DFT results

| Formula | System | Functional | Remark | Ionization energy [eV] |
|---|---|---|---|---|
| ZrPtS4 | isolated sheet | r2SCAN meta-GGA | - | 6.36 |
| Sn3PbS2Se2 | isolated sheet, -1.5% equibiaxial in-plane strain | PBE0@PBE | doubtful | 4.86 |
| In6Se5S | isolated sheet, -1% equibiaxial in-plane strain | MS2 | - | 6.20 |
| ZrSSe | isolated sheet | DFT (PBE) | - | 6.62 |
| H4MgCdO4 | sheet, +2% biaxial strain in its plane | DFT (PBE) | - | 4.25 |
| ordered CdS0.5Se0.5 | isolated sheet | SCAN | doubtful | 5.12 |
| MoSeTe | isolated sheet | LAK | - | 5.13 |
| H2FeO2 | sheet | r2SCAN+rVV10 | - | 1.27 |
| HfSn3S8 | isolated sheet, +1% equibiaxial in-plane strain | r2SCAN meta-GGA | - | 7.15 |
| Ga2TeSe | sheet, -1% uniaxial strain along a shortest lattice vector | r2SCAN meta-GGA | doubtful | 5.76 |
| Ge2PtS3Se3 | isolated sheet | r2SCAN meta-GGA | doubtful | 5.80 |
| ordered W0.5Mo0.5S2 | isolated sheet, +2.25% equibiaxial in-plane strain | TPSS | - | 5.76 |
| ordered In0.5Ga0.5Se | isolated sheet | DFT-LDA | doubtful | 6.04 |
| GaS | isolated sheet | r2SCAN+D4 | - | 6.43 |
| GeSb2Se4 | isolated sheet | DFT (PBEsol) | doubtful | 4.84 |
| ZnGeBr5Cl | isolated sheet | DFT (PBEsol) | doubtful | 6.96 |
| InGaTe3 | sheet | DFT (PBE) | doubtful | 5.36 |
| GaTe | isolated sheet, same cell size and shape as GaSe | MS2 | - | 4.52 |
| CrAlBr6 | isolated sheet | DFT (PBEsol) | - | 6.38 |
| Bi5SbSeTe8 | isolated sheet, uniaxial strain of +0.75% parallel to the shortest primitive vector | DFT (PBEsol) | - | 5.30 |
| CdTeMoO6 | isolated sheet, uniaxially strained in-plane by -1.5%, normal to a shortest lattice vector | r2SCAN meta-GGA | - | 8.33 |
| GeCrTe3 | isolated sheet, +2% equibiaxial in-plane strain | DFT (PBE) | - | 5.19 |